Simulation summary

r²SCAN run on BaHfAs2 (R-3m) finished: volume = 26.6 Å³ per atom
r2SCAN+rVV10 run on Cu4Ni4Sr3 (I-42m), Ca(Sr), 1 in 9 (remark: doubtful: the average over energy may be far from the value at the Fermi level itself, and can even change the other way) finished: density of states within about 0.4 eV of the Fermi level = 0.714 states/eV per atom
GGA-PBEsol run on Ca2MgAu3Al4 (P-4m2), neutral H interstitial, 30-atom cell, from the pure elements finished: defect formation energy = -0.30 eV
HSE06+D3 run on TeSe2 (R-3m), sheet, 2 layers finished: electron affinity = 5.11 eV
MACE-MPA-0 (machine-learned potential) run on RbK5AsBi (P-6m2) finished: volume = 43.5 Å³ per atom
LDA run on Pt2NiCu9 (P-3m1) (remark: doubtful: it includes the strain energy of another functional's geometry) finished: energy of formation = -0.04 eV per atom
GGA-PBEsol run on Sc5SiSe5 (C2/m) finished: volume = 21.2 Å³ per atom
SevenNet-0 (machine-learned potential) run on KGa3 (F222), Si substituting for Ga (5-fold site), 1 in 18 finished: substitution energy = 0.33 eV
MACE-MPA-0 (machine-learned potential) run on BeCdHg2Te4 (I-4) finished: transverse speed of sound in a polycrystal = 1.528 km/s, elastic Debye temperature = 159.0 K
SCAN+rVV10 run on Al2InP2As (P6_3mc), Ge(As), 1 in 8 (remark: doubtful: the moment doesn't fit the electron count, so bands are partly filled on this k-mesh) finished: net spin moment of the cell = 0.556 μB, largest spin moment on one atom = 0.133 μB
HSE run on Cu7Ag (P2/m), Cd(Cu) (site 5 of 5), 1 in 28 (remark: doubtful: it includes the strain energy of another functional's geometry) finished: substitution energy = 0.04 eV
HSE run on (100)-oriented Y2S2Se surface (Immm), 12.0 Å film finished: mean distance to the nearest neighbour = 2.638 Å, distance between the film's outermost nuclei = 10.31 Å, shortest distance between two atoms = 2.514 Å
GFN1-xTB (tight binding) run on Al5Ga2P5As2 (Cm) finished: shear modulus (Hill average) = 35.68 GPa, Young's modulus (Hill average) = 90.86 GPa, Poisson's ratio (Hill average) = 0.273, Vickers hardness (empirical estimate) = 5.387 GPa
MS1 run on Ag7Au4Sb (C2/m) finished: calculated band gap = 0.00 eV
r2SCAN+rVV10 run on SnAuNiSb (P3m1), As(Sn), 1 in 9 finished: density of states within about 0.4 eV of the Fermi level = 0.409 states/eV per atom
vdW-DF-C09 run on AgPd3Se6 (R3), neutral Ag(Pd) (site 1 of 3), 40-atom cell (remark: doubtful) finished: density of states within about 0.4 eV of the Fermi level = 0.483 states/eV per atom
r2SCAN+D3(BJ) run on InSbCl6 (P312), neutral V(Cl), 24-atom cell finished: mean outward shift of the defect site's first shell of neighbours = -0.163 Å, largest shift of a host atom = 0.352 Å
r2SCAN+rVV10 run on phenacite-type germanium(IV) nitride, Cu(Ge), 1 in 18 finished: substitution energy = 4.94 eV
GGA-PBEsol run on Sc5Sb4Bi (Immm), neutral Sc(i), 30-atom cell, from the pure elements finished: defect formation energy = 2.53 eV
revTPSS run on Si2SO3 (C2) finished: energy of formation = -2.23 eV per atom
PET-MAD-S 1.6 (machine-learned potential) run on Sc9NbGe6 (P1), middle pair finished: interaction energy of the pair (negative for attraction) = 0.166 eV
r²SCAN run on Pt2Ca3Ge3 (P2_1/m), neutral Pt(i), 32-atom cell finished: density of states within about 0.4 eV of the Fermi level = 0.450 states/eV per atom
LDA run on GaYMgS4 (Imma) finished: calculated widest gap near the Fermi level = 0.261 eV, calculated gap between filled and empty levels = 0.261 eV
vdW-DF2 run on Pb4Mg3Se7 (C2/m) finished: mean electron mass = 0.28 electron masses
GGA-PBEsol run on ZnY2Sb4 (P-4m2), neutral V(Sb) (site 2 of 3), 28-atom cell, from the pure elements finished: defect formation energy = 1.08 eV
HSE run on (110)-oriented AlCu2Ag surface (P4mm), 4.3 Å film finished: work function = 4.51 eV
HSE run on Rb3LaCl6 (C2/m), (010) surface, 8.0 Å film finished: calculated smallest direct gap = 6.015 eV
SCAN+rVV10 run on Al2Cu2S3Se (C2), Zn(Al), 1 in 8 (remark: doubtful: it includes the strain energy of another functional's geometry) finished: substitution energy = 1.47 eV
HSE run on Ag3In2GaSe6 (C2), Pb substituting for In (site 1 of 3), 1 in 4 (remark: doubtful: a missing or small moment may come from starting with too little spin, or none) finished: calculated widest gap near the Fermi level = 0.849 eV, calculated gap between filled and empty levels = 0.000 eV, net spin moment of the cell = 0.000 μB, largest spin moment on one atom = 0.000 μB
HISS run on (001)-oriented AlInSe2 surface (C2/c), 9.8 Å film finished: calculated band gap = 2.00 eV
HSE run on kesterite copper zinc tin sulfide, W(Sn), 1 in 4 finished: calculated widest gap near the Fermi level = 0.943 eV, calculated gap between filled and empty levels = 0.943 eV, net spin moment of the cell = 2 μB, largest spin moment on one atom = 1.189 μB
r²SCAN run on H4MnAs3NS6 (R3), P substituting for N, 1 in 4 finished: net spin moment of the cell = 20 μB, largest spin moment on one atom = 4.449 μB